Computed values

Task: estimate the DFT (r2SCAN) result for Sn substituting for Sb (site 3 of 3) in Ga2AlAsSb2 (P2) (1 in 8).
Answer: lattice parameter a 5.959 angstrom, cell length b 5.980 angstrom, length of lattice vector c 9.519 angstrom, average distance from the impurity site to the 4 nearest atoms 2.608 angstrom and ΔV/V (per-atom volumes) 0.072 %

Task: estimate the HISS result for a sheet of Sn3GeSSe7 (Cm) (2 layers).
Answer: theoretical Eg 1.33 eV